Simulation summary

Within ωB97M-V/C-PCM//B3LYP-D4, the aqueous cleavage of the Ge-Ge bond of Ge(GeH3)(OH)2-GeH3 (a cluster model of germanium) by H3PO4 (3 further explicit waters, etchant at 1 mol/L, associative path) (remark: this method missed its lab check) is found to have a Gibbs energy of the reactant complex relative to the separated reactants (25 °C) of 14.5 kJ/mol, a Gibbs energy of the first transition state relative to the separated reactants (Ge-O forms and H transfer, 25 °C) of 125.0 kJ/mol, a Gibbs energy of the first intermediate relative to the separated reactants (adduct, 25 °C) of 93.2 kJ/mol, a Gibbs energy of the second transition state relative to the separated reactants (Ge-Ge breaks, 25 °C) of 143.9 kJ/mol, a Gibbs energy of the second intermediate relative to the separated reactants (with the bond broken and a new group on the center, 25 °C) of 128.8 kJ/mol and a Gibbs energy of the product complex relative to the separated reactants (25 °C) of 4.8 kJ/mol. Within rev-vdW-DF2//r2SCAN+rVV10, the reaction 1/2 F2(g) → F(surface) on TiN(111), with a full layer of O in the places of the next N, after adsorbing 9.7 F per nm² (0.93 nm² supercell) (remark: not checked against measurements; a rebuilt layer, which a real surface needn't reach) is found to have a mean reaction energy (from zero up to this coverage) of -3.47 eV and a mean reaction energy (from 6.5 per nm² up to this coverage) of -3.37 eV. Within one-shot HSE06 on r2SCAN+rVV10 orbitals and geometries, a substrate-free Hf0.5Zr0.5O2 film 8 cation layers thick, cut parallel to the (110) plane of the monoclinic P21/c crystal (Hf and Zr ordered on alternating planes, unpassivated) (remark: not checked against measurements; the k-mesh can miss a band edge) is found to have an ionisation energy (face with the higher vacuum level) of 6.72 eV, an ionisation energy (face with the lower vacuum level) of 6.67 eV, an electron affinity (face with the higher vacuum level) of 1.49 eV, an electron affinity (face with the lower vacuum level) of 1.44 eV and a computed band gap (counting any surface states) of 5.23 eV. The reaction HfCp(NMe2)3 → Hf(C5H5)(NMe2)2* + NMe2* (HfCp(NMe2)3 = (cyclopentadienyl)tris(dimethylamido)hafnium) at a full inhibitor layer of 1,2,4-triazole (bound by triazole → C2H2N3* + ½ H2; 5.4 per nm²) on Cu(111) (clean surface) (10 Pa gas pressure, 1.48 nm² cell) was studied in transition-state theory on r2SCAN+rVV10 (remark: not checked against measurements; a lower path may exist; an unconfirmed saddle; the inhibitors move aside, over an unknown barrier; with estimated vibrations), where its log10 of the prefactor of the reaction from the adsorbed state in s⁻¹ (250 °C) equals 10.2 and its log10 of the rate constant of the reaction from the adsorbed state in s⁻¹ (250 °C) equals -13.9. An O atom (bonded to 1 Al at 1.87 Å, 2 Hf at 2.06 to 2.15 Å and 1 W at 2.59 Å; bonded to the added Al; 1.7 Å into the monoclinic HfO2(010) from the electrode's outer plane) at Al on W's site (in the electrode's outer plane) in a stack of sandwich of m-phase HfO2(010) between tungsten (110) slabs (oxygen content raised by 5.6 atoms per nm²) was studied in LAK ΔSCF on r2SCAN geometries (remark: atoms' shifts narrowly missed their lab check; one small model of the interface), where its core-level O 1s binding-energy shift (relative to the same atom without the defect) equals 0.01 eV. Gd-doped wurtzite GaN with Gd on 50% of cation sites (zero stress, one Ga24Gd24N48 special quasirandom structure (SQS), single-domain) was studied in DFT-LDA (remark: not checked against measurements), where its elastic constant C11 equals 183 GPa, its elastic constant C12 equals 123 GPa, its elastic constant C13 equals 117 GPa, its elastic constant C33 equals 172 GPa and its elastic constant C44 equals 57 GPa. An H atom (neighbours Zn at 1.72 Å (which has 4 O), Zn at 1.76 Å (4 O); nearest O at 2.52 and 2.59 Å) at interstitial H (charge -1; as H on metal; nearest metals Zn at 1.7 Å, Zn at 1.8 Å, Ga at 2.5 Å, Zn at 3.1 Å and Ga at 3.3 Å) in amorphous gallium-zinc oxide (1:1 Ga:Zn) was studied in HSE06 on r2SCAN geometries (remark: such values missed their lab check, which had only other elements; a learned potential made the glass; usually not the lowest form at this charge; the sign means little, as η is near 1), where its quadrupole coupling C_Q of ²H equals 0.042 MHz and its field-gradient asymmetry η equals 0.92. Within r2SCAN+rVV10, a single Ru adatom on W(110) with Zr in a quarter of its top layer (remark: the added element's arrangement is assumed) is found to have a distance to the nearest W atom (at the easiest hop's saddle) of 2.25 Å, a height above the clean surface's outermost atom (at the easiest hop's saddle) of 1.62 Å, a Bader charge (at the easiest hop's saddle) of -0.65 e and a magnitude of its Hirshfeld spin moment (at the easiest hop's saddle) of 0.00 μB. N at the asymmetric 104° grain boundary (2 -3 5)/(-1 0 -1) in MnP-type NiSi (lowest arrangement found, 3.16 solute atoms per nm²) was studied in LAK + Landauer transport (remark: the same calculation in r2SCAN missed its lab check on pure metals' clean boundaries; the solute changed the boundary's structure; a lower structure may exist; may depend on the cell's size; may not be converged), where its specific resistance added to the clean boundary's equals 0.46 fΩ m², its specific resistance equals 2.47 fΩ m², its mean electron reflection probability (incident from the (2 -3 5) grain) equals 58.1 %, its mean electron reflection probability (incident from the (-1 0 -1) grain) equals 61.0 % and its Landauer conductance per area equals 0.2409 ×10¹⁵ S/m². the gas-phase dissociative electron attachment e⁻ + Fe(allyl) → Fe + allyl⁻ was studied in PBE0-D3(BJ)//ωB97X-D3(BJ) (remark: not checked against measurements; a ground state's spin is unsure), where its thermochemical threshold energy at 0 K equals 1.04 eV. The reaction O-[C5H13O2Si]* + MoCl5 → O-MoCl4* + [C5H13O2Si]Cl at a full inhibitor layer of trimethoxy(propyl)silane (bound by Si(nPr)(OMe)3 + H* → SiC5H13O2* + CH4O; 2.0 per nm²) on amorphous TiO2 with 4.1 OH per nm² (1.46 nm² cell) was studied in optB88-vdW//r2SCAN+rVV10 (remark: not checked against measurements; one patch of a glass that a learned potential made), where its reaction energy (from the separated reactants to the adsorbed products) equals -1.26 eV and its reaction energy (from the separated reactants to the separated products) equals -0.33 eV. Within HISS, a vacant O site near the interface of the HfO2/SiO2 stack on the (001) face of Si (2.2 Å into the amorphous SiO2 from interface 1, the upper (001) face of Si against SiO2, at a site bonded to 2 Si, Fermi level at the VBM of Si, against O2 molecules) (remark: one site in one model; not converged with the cell's size; not checked against measurements) is found to have a formation energy (charge +2) of 7.46 eV and a formation energy (charge +1) of 6.77 eV. Within transition-state theory on r2SCAN+rVV10, the reaction Si-N + H2O → Si-OH + H-N of one molecule with one Si-N bond in Si2N2O in non-crystalline form (one representative scissile bond of 1.75 Å making angles of 87° and 134° at N, first shells: 1 O and 3 N around the attacked Si, 3 Si around the leaving N) (remark: not checked against measurements; a learned potential made the glass; other bonds change too; the attacked bond doesn't fully break; no tunnelling or back reaction) is found to have a log10 of the rate per bond in s⁻¹ (in equilibrium with the gas at 1 bar, 400 °C) of -13.7 and a log10 of the rate per bond in s⁻¹ (in equilibrium with the gas at 1 bar, 900 °C) of -5.7. Within transition-state theory on optB88-vdW//r2SCAN+rVV10, the reaction [C5H9O2]* + HfCl4 → Cl* + [C5H9O2]HfCl3* at a full inhibitor layer of pivalic acid (bound by tBuCOOH → C5H9O2* + ½ H2; 3.8 per nm²) on Ru(0001) (clean surface) (10 Pa gas pressure, 1.57 nm² cell) (remark: not checked against measurements; from a constrained structure, not a true saddle; the top may be a constrained point on the way into the layer; with estimated vibrations) is found to have a log10 of the rate constant of the reaction from the adsorbed state in s⁻¹ (250 °C) of 1.7. Cl on O's site in ferroelectric LiTaO3 (space group R3c) was studied in r²SCAN, where its unpaired electrons (charge +1) equals 0.0 and its unpaired electrons (charge 0) equals 1. interstitial hydrogen just below the silicon-terminated (111) surface of C54-phase TiSi2 (axes a < b < c, the most weakly bound atom of an adsorbed layer of 10.3 H atoms/nm² (7 per cell), with the others left on the surface, most stable site up to 2.15 Å deep) was studied in rev-vdW-DF2 (remark: the clean surface is partly reconstructed; the layer reconstructs the surface, and other reconstructions may be lower), where its height of H above the clean surface's top atoms equals -3.33 Å, its distance from H to the nearest Si equals 1.79 Å, its distance from H to the nearest Ti equals 1.81 Å, its distance from H to the nearest other H of the layer equals 4.03 Å and its Bader charge of H equals -0.61 e.